First-principles data

compound, case, theory, mean length of the Sb–O bonds to the ligand's carboxyl donors [Å], average Sb–OH bond length [Å], average antimony–water bond length [Å], no. of H-bonds donated to outer H₂O, number of hydrogen bonds donated to the solute by outer-shell water molecules
uncharged aqueous species [Sb(C3H2O4)(OH)(H2O)2], "square pyramidal, singlet, ligand bound by 2 carboxyl O; ligand, in any protonation state: malonate", B3LYP-D4/C-PCM with 12 explicit outer waters, 2.154, 2.005, 2.572, 4, 5